[r2SCAN+rVV10] cubic ordered In0.75Ga0.25Sb (P-43m), 121Sb Mössbauer spectroscopy: δ_IS (Sb, rel. to InSb) = 0.52 mm/s, eQV_zz(Sb) = -1.62 mm/s, V_zz(Sb) = 3.70 ×10²¹ V/m², Sb-site field-gradient asymmetry parameter = 0.00
[r2SCAN+rVV10] tetragonal Li2AgSbSe4 (I-4), 121Sb Mössbauer spectroscopy: δ_IS (Sb, rel. to InSb) = 1.03 mm/s, eQV_zz(Sb) = -0.51 mm/s, V_zz(Sb) = 1.16 ×10²¹ V/m², Sb-site field-gradient asymmetry parameter = 0.00